TS1 for Si–N bond cleavage in Si(OH)₃–NHSi(OH)₃ (silicon nitride cluster model) by OH⁻ in water, 3 further explicit waters, etchant at 1 mol/L, associative path; at this point: Si-O forms and H transfer by ωB97M-V/SMD//B3LYP-D4 → Wiberg bond index (WBI) for the Si-N bond to the departing group 0.79, IAO charge on the central Si atom 1.84 e, q_IAO(leaving N) -1.22 e, bond order (Wiberg) of the nascent Si–O bond 0.23
methylated amorphous SiO2 (a model of SiOCH), with 2.8 Si-CH3 and 1.4 OH per nm², (tert-butylimido)tris(dimethylamido)tantalum adsorbed on a full inhibitor layer of (dimethylamino)trimethylsilane (bound by SiMe3(NMe2) + H* → SiC3H9* + C2H7N; 0.7 per nm²), 1.45 nm² cell by optB88-vdW//r2SCAN+rVV10 (remark: not checked against measurements; one patch of a glass that a learned potential made; the slab may have a lower form) → molecular E_ads, negative for exothermic adsorption -1.29 eV